DFT results

Q: What does r2SCAN-D4//ωB97X-D3(BJ) give for the gas-phase oxygen transfer MoO2(acac)2 + CO → MoO(acac)2 + CO2 (acac: acetylacetonate) (remark: the same calculation in ωB97M-V missed its lab check on transition metals' reaction enthalpies)?
A: The reaction enthalpy at 298 K is 20.8 kJ/mol.

Q: What does optB88-vdW//r2SCAN+rVV10 give for an inhibitor layer of dichlorodimethylsilane (bound by SiMe2Cl2 + H* → SiC2H6Cl* + HCl) on amorphous Al2O3 film surface with an areal OH density of 7.2/nm² (1.11 nm² supercell) (remark: r2SCAN+rVV10 missed its lab check on layers' densities and losses; one patch of a glass that a learned potential made; the slab has a lower form)?
A: The reaction energy per added molecule (from 0 to 0.9 per nm²) is -0.80 eV, the reaction energy per added molecule (from 0.9 to 1.8 per nm²) is -0.88 eV, the reaction energy per added molecule (from 1.8 to 2.7 per nm²) is -0.54 eV, the reaction energy per added molecule (from 2.7 to 3.6 per nm²) is -0.03 eV and the reaction energy per added molecule (from 3.6 to 4.5 per nm²) is 2.17 eV.

Q: What does HSE06 hybrid DFT give for O_i in a-In-Zn-O (In:Zn = 1:5) (at the position where it settles into a peroxide moiety at charge 0, one O threefold coordinated by Zn at 1.99, 2.01 and 2.30 Å, the other twofold at 1.96 and 2.05 Å) (remark: a learned potential made the glass; not checked against measurements, and a related check on crystals missed; a single hole may be bound too weakly; one site in one model)?
A: The effective correlation energy U is -1.03 eV.

Task: estimate the LAK on r2SCAN geometries result for an In atom (bonded to 6 O; to 5 O without the defect; 2.60 Å from the defect) at interstitial H (charge +1; as a hydroxyl; nearest metals Ga at 2.3 Å, Zn at 2.6 Å, In at 2.6 Å, Zn at 3.1 Å and Zn at 3.4 Å) in amorphous InGaZnO4 of low density (5.24 g/cm³) (remark: such values missed their lab check, which had only other elements; a learned potential made the glass; the sign means little, as η is near 1).
Answer: quadrupole coupling C_Q of ¹¹⁵In -215 MHz

Q: What does rev-vdW-DF2 give for the band of the symmetric Si-H stretch of SiH2 bonded to two Si (one mode per cell) at the reacting site after the step Si2H6(g) → Si2H5* + H* (at the two atoms of one dimer (bare Si and bare Si)) on Si(001)-2×1 with adsorbed H on all spectator sites (cell area 2.4 nm²) (remark: the product may have lower forms)?
A: The harmonic wavenumber is 2097 cm-1.

Task: estimate the transition-state theory on rev-vdW-DF2//r2SCAN+rVV10 result for the reaction Mo(PhEt)2 → C16H19Mo* + H* (by C-H scission, on the surface's metal atoms; Mo(PhEt)2 = bis(ethylbenzene)molybdenum) at a full inhibitor layer of acetylacetone (enol) (bound by Hacac → C5H7O2* + ½ H2; 3.4 per nm²), less one molecule per cell, on clean TiN(100) surface (cell footprint 1.78 nm², gas pressure set to 10 Pa) (remark: not checked against measurements; its electronic state is in doubt; with estimated vibrations).
Answer: Arrhenius activation energy of the reaction from the adsorbed state (250 °C) 2.04 eV, log10 of the rate constant of the reaction from the adsorbed state in s⁻¹ (250 °C) -6.9 and log10 of the reaction probability per collision (250 °C) -20.4

Q: What does TASK on r2SCAN geometries give for hexagonal SiC (4H, P6₃mc) containing 3.8×10²⁰ Al atoms/cm³ in place of 0.781% of the Si atoms (charge-neutral periodic doping, hexagonal site bonded to 4 carbon atoms, cell fixed to the undoped r2SCAN lattice, dopant site symmetry 3m, no spin-orbit interaction) (remark: the same calculation in HSE06 missed its lab check; another form is close in energy, and other methods may prefer it)?
A: The optical effective mass of the holes is 1.18 m_e and the unscreened plasma energy is 0.664 eV.

Q: What does PBEsol ΔSCF on r2SCAN+rVV10 geometries give for an O atom (bonded to C, and to Ir of the surface) of intact adsorbed CF3COOH on bare Ir(111) slab (adsorption density 0.98 nm⁻²) (remark: not checked against measurements)?
A: The core-level O 1s binding-energy shift (relative to O bonded to C in gaseous CF3COOH, after adding the adsorbate-free surface's work function) is -3.36 eV.

Q: What does r2SCAN meta-GGA give for a Ga vacancy complexed with interstitial H (V_{Ga}–H_{i}) in zinc-blende gallium phosphide (ground-state configuration in each charge state) (remark: not checked against measurements)?
A: The lowest principal value of the elastic dipole (positive if it expands the crystal) (charge -1, Fermi level at the valence band top) is -6.2 eV, the middle principal value of the elastic dipole (positive if it expands the crystal) (charge -1, Fermi level at the valence band top) is -2.2 eV and the highest principal value of the elastic dipole (positive if it expands the crystal) (charge -1, Fermi level at the valence band top) is -0.5 eV.

Q: What does r2SCAN meta-GGA give for O interstitial in amorphous In-Ga-Zn-O (In:Ga:Zn = 1:3:6) (site hosting a peroxo group at defect charge 0, one O having Ga and Zn neighbors at 1.92 and 2.23 Å respectively, its partner two Ga at 1.92 and 1.94 Å) (remark: a learned potential made the glass; not checked against measurements, and a related check on crystals missed; one site in one model)?
A: The transition level above valence band (0/-2) is 0.42 eV.

Task: estimate the ωB97M-V/SMD//B3LYP-D4 result for the aqueous oxidation of the Ge-Ge bond of Ge(GeH3)2(OH)-GeH3 (a cluster model of germanium) by HO2⁻ (3 further explicit waters, etchant at 1 mol/L, one-step oxidation) (remark: this method missed its lab check; ωB97M-V's barriers for Ge and SiGe are far above those from measured etch rates).
Answer: gas-phase electronic part of the Gibbs energy barrier at 25 °C -71.6 kJ/mol, continuum solvation part of the Gibbs energy barrier at 25 °C 95.2 kJ/mol, zero-point part of the Gibbs energy barrier at 25 °C 3.0 kJ/mol, thermal enthalpy part of the Gibbs energy barrier at 25 °C 1.6 kJ/mol and entropic (-TΔS) part of the Gibbs energy barrier at 25 °C 52.0 kJ/mol

Q: What does B2GP-PLYP-D3(BJ)//ωB97X-D3(BJ) give for the electron-attachment-induced fragmentation of vapor-phase GaCl2(NH2) into GaCl(NH2)⁻ and neutral Cl (remark: not checked against measurements)?
A: The thermochemical threshold energy at 0 K is 2.07 eV.

Task: estimate the r2SCAN meta-GGA result for a Ga atom (with a share of the trapped electrons; neighbours O at 1.85, 1.88 and 1.93 Å; nearest metal Ga at 2.64 Å; 1.61 Å from the defect) at an O vacancy (charge 0; the missing O was bonded to 3 Ga; nearest metals Ga at 1.4 Å, Ga at 1.6 Å, Ga at 2.3 Å, Zn at 3.2 Å and Ga at 3.3 Å) in amorphous oxide of Ga and Zn in the atomic ratio 2:1 (remark: not checked against measurements; a learned potential made the glass; with the core hole its sign may differ).
Answer: initial-state Ga 1s binding-energy shift (relative to its element's mean in the defect-free film) -0.06 eV and initial-state Ga 1s binding-energy shift (relative to the same atom without the defect) 0.14 eV

Task: estimate the PBEsol on HSE06 geometries result for an N vacancy (charge 0; spin moment 1 μB; 3.4 Å into the amorphous Si3N4 from the interface at the metal face (0001) of Al0.25Ga0.75N; nearest its centre are Si at 1.7 Å, Si at 1.8 Å and Si at 1.8 Å) in a stack of Al0.25Ga0.75N with Si3N4 films on its polar faces (remark: atoms' shifts narrowly missed their lab check; one small model of the interface).
Answer: initial-state Si 2p binding-energy shift caused by the defect (one atom 1.7 Å from the defect's centre) -0.05 eV, initial-state Si 2p binding-energy shift caused by the defect (one atom 1.8 Å from the defect's centre, the lower in value of 2 sorts there) 0.06 eV, initial-state Si 2p binding-energy shift caused by the defect (one atom 1.8 Å from the defect's centre, the higher in value of 2 sorts there) 0.14 eV, initial-state N 1s binding-energy shift caused by the defect (one atom 2.4 Å from the defect's centre) 0.54 eV, initial-state N 1s binding-energy shift caused by the defect (one atom 2.6 Å from the defect's centre) 0.40 eV and initial-state N 1s binding-energy shift caused by the defect (one atom 2.7 Å from the defect's centre) 0.38 eV

Q: What does r2SCAN + a Boltzmann size-effect model give for hexagonal ReB2 in P63/mmc ((10-10) top surface, current in that plane and perpendicular to [-12-10], single crystal with fully diffuse surfaces) (remark: not checked against measurements; its bulk resistivity comes from a calculation that missed its lab check)?
A: The thin-film resistivity at 295 K (5 nm thick) is 5.04 μΩ cm, the thin-film resistivity at 295 K (10 nm thick) is 3.98 μΩ cm and the thin-film resistivity at 295 K (20 nm thick) is 3.41 μΩ cm.

Q: What does HSE06 ΔSCF give for a Si atom (bonded to 1 O at 1.60 Å and 3 N at 1.71 to 1.76 Å; 1.1 Å into the amorphous Si3N4 from the interface) in a stack of SiO2/Si3N4 (model 2) (remark: atoms' shifts narrowly missed their lab check; one small model of the interface; the frozen core made Si's shifts 12% too large in test molecules)?
A: The core-level Si 2p binding-energy shift (relative to the mean line inside the amorphous Si3N4) is 0.23 eV.

Task: estimate the HISS result for Zr on Hf's site next to interstitial H in monoclinic HfO2 in P21/c (net spin 1 μB at charge 0 and 0 μB at charge -1, in a metastable form at charge 0) (remark: one charge is never the lowest (negative U)).
Answer: mass-weighted displacement ΔQ between the charge states (0/-1) 3.25 amu^½ Å and largest displacement of an atom between the charge states (0/-1) 0.62 Å

Q: What does B2GP-PLYP-D3(BJ)//ωB97X-D3(BJ) give for the gas-phase dissociation PH2(iPr) → PH(iPr) + H (remark: not checked against measurements)?
A: The bond dissociation energy at 0 K is 3.34 eV.

Q: What does r2SCAN+rVV10 give for acetone adsorbed on α-cristobalite SiO2(101) with 4.9 single silanols per nm² (non-dissociative adsorption, θ = 0.61 nm⁻²)?
A: The deformation energy of the surface is 0.29 eV, the deformation energy of the adsorbate is 0.03 eV, the interaction energy of the deformed adsorbate and surface is -1.17 eV and the nonlocal dispersion term of the adsorption energy is -0.22 eV.

Task: estimate the r2SCAN meta-GGA result for polar orthorhombic (Pca21) Hf0.5Zr0.5O2 with Gd on 6.25% of the cation sites and compensating vacancies on 1.56% of the O sites (on a (111) polar-phase template at -2% epitaxial strain, in its own energetically favored orientation, one Hf15Zr15Gd2O63 quasirandom configuration) (remark: not checked against measurements).
Answer: shortest edge of the pseudocubic cell 5.050 Å, middle edge of the pseudocubic cell 5.081 Å and longest edge of the pseudocubic cell 5.233 Å

Task: estimate the one-shot HSE06 on r2SCAN+rVV10 orbitals and geometries result for a free-standing (-111) film of 6 cation layers cut from monoclinic (P21/c) Hf0.5Zr0.5O2 (Hf and Zr in alternate planes, bare, doped with 2 Gd for Hf and 1 O vacancy per 44 Å² cell, dopants in the middle layers) (remark: not checked against measurements).
Answer: solution energy (taking up bixbyite Gd2O3 and giving off monoclinic HfO2) 0.725 eV per Gd

Task: estimate the scalar-relativistic r2SCAN result for the sulfur–iodine neutral-atom pair in isolation (lowest state found, φ defined by V(r) = (Z_1Z_2e²/4πε_0r)φ(r)) (remark: not checked against measurements).
Answer: screening function (0.6 Å apart) 0.0451, screening function (0.7 Å apart) 0.0317, screening function (0.8 Å apart) 0.0226, screening function (0.9 Å apart) 0.0167, screening function (1 Å apart) 0.0126 and screening function (1.1 Å apart) 0.00947

Q: What does PBEsol on r2SCAN+rVV10 geometries give for perovskite BaTiO3 with 1 Y for Ti and 1 Nb for Ti in 8 formula units (lowest arrangement found, stress-free, space group Cm, pseudocubic axes a ≤ b ≤ c) (remark: not checked against measurements)?
A: The mean Born effective charge of Nb along a is 7.41 e, the mean Born effective charge of Nb along b is 7.41 e, the mean Born effective charge of Nb along c is 6.71 e, the mean Born effective charge of Y along a is 4.99 e, the mean Born effective charge of Y along b is 4.99 e and the mean Born effective charge of Y along c is 4.92 e.

Task: estimate the r2SCAN+rVV10 result for a single Mo adatom on one layer of pseudomorphic Ir on Cu(111) (remark: the added element's arrangement is assumed).
Answer: energy change on exchange with a surface atom 0.208 eV